First-principles data

## tetragonal TaTl2Zn [P4/mmm]
MACE-MPA-0 (machine-learned potential) results
Voigt–Reuss–Hill shear modulus: 22.30 GPa
Hill Young's modulus E_H: 62.27 GPa
C11: 118.6 GPa
C12: 75.94 GPa
C13: 103.0 GPa
C33: 135.0 GPa